Computed values

[ωB97X-D3(BJ)] gaseous Ta(GeH3)Cl4⁺, doublet, rearranged, cation of: tetrachloro(germyl)tantalum: Ta-Ge distance = 3.987 Å, shortest Ta-Cl distance = 2.225 Å